Computed values

We ran r²SCAN+rVV10 on a 6-atom Zn cluster on hydroxylated α-Al2O3(0001), with 15.3 bridging OH per nm² (lowest in energy among the heaped or upright isomers) and found that its smallest Zn-Zn separation within the cluster is 2.44 angstrom, its shortest bond length to surface O is 2.09 angstrom, its qB(cluster) is 0.07 e, its total Hirshfeld spin moment of the cluster is 0.0 Bohr magnetons and its adhesion energy relative to the free cluster frozen in its supported geometry (positive = bound) is 1.63 eV.

We ran LAK ΔSCF on r²SCAN geometries on a Ti atom (bonded to 5 N at 2.00 to 2.16 Å and 1 F at 2.17 Å; bonded to the added F; in the electrode's outer plane) at F on O's site (2.0 Å into the amorphous HfO2 from the electrode's outer plane) in a stack of amorphous HfO2 between TiN(001) electrodes (remark: atoms' shifts narrowly missed their lab check; one small model of the interface; the stack has a lower, rebuilt form) and found that its Ti 2p3/2 core-electron binding energy (CEBE) from the Fermi level, with one-line calibration to experiment is 454.98 eV and its Ti 2p core-electron binding energy (CEBE) minus its mean inside the electrode without the defect is -0.07 eV.

When an O atom (bonded to 3 Ga; 2.74 Å from the defect) at an O vacancy holding two H (charge 0; as two H on metals; the missing O was bonded to 1 In, 1 Ga and 1 Zn; nearest metals Ga at 1.7 Å, Zn at 2.1 Å, In at 2.3 Å, Ga at 3.3 Å and Ga at 3.7 Å) in amorphous In-Ga-Zn-O (In:Ga:Zn = 1:4:1) is calculated with DFT-r2SCAN (remark: not checked against measurements; a learned potential made the glass; with the core hole its sign may differ), the ΔEB(O 1s, initial state) with respect to the pristine-film O average is 0.10 eV and the O 1s binding energy shift without final-state effects, relative to the same atom in the absence of the defect is 0.11 eV.

When Mn on Si's site in Si2N2O [Cmc21] (charge -1, spin 2, about C1 symmetry, nucleus: Si with 1 O at 1.62 Å and 3 N at 1.68 to 1.74 Å, 3.01 Å from the atom with the most spin) is calculated with PBEsol on HSE06 geometries (remark: the isotropic part lacks core polarization), the isotropic hyperfine constant a(²⁹Si) is -8.92 MHz and the axial component b of the ²⁹Si hyperfine tensor (A∥ = a + 2b) is -0.74 MHz.

We ran HSE06 on r²SCAN geometries on an additional rhodium atom in the amorphous TeO2 matrix (charge state +3, EF at midgap, averaged over the lowest-energy site of each cell) (remark: not checked against measurements; a learned potential made the glass) and found that its solution energy referenced to the isolated Rh atom is -3.28 eV.

When the step with initial state cyclo[C(CH2CH3)(O)CHCCCH]* and final state CH3CH2C(O)CHCCCH* on Ir (100) is calculated with RPBE//rev-vdW-DF2 (remark: not checked against measurements), the reaction energy with each species adsorbed separately is -0.32 eV.

We ran r²SCAN+rVV10 on rev-vdW-DF2 geometries on an ordered monolayer of the phosphonic acid C2H7O3P (R-PO(OH)2 → RPO3H* + ½ H2, R = ethyl) on clean Rh(111) (remark: this kind of calculation missed its lab check) and found that its packing density with the lowest energy per molecule among 3.22, 4.02 and 4.6 is 4.02 molecules/nm².

When 4L GaS (AbbA/CaaC/AccA/CaaC) (sites labeled bottom to top, uppercase for anions and lowercase for cations) is calculated with HSE06 on r²SCAN+rVV10 geometries (remark: not checked against measurements), the valence band maximum with respect to the top-side vacuum level, at 0.03 of the Γ→K distance is -6.279 eV, the fraction of the VBM state localized on layer 1 from the bottom is 14 %, the fraction of the VBM state localized on layer 2 from the bottom is 38 %, the fraction of the VBM state localized on layer 3 from the bottom is 36 %, the fraction of the VBM state localized on layer 4 from the bottom is 12 % and the E_CBM(M) − E_vac (top side) is -3.741 eV.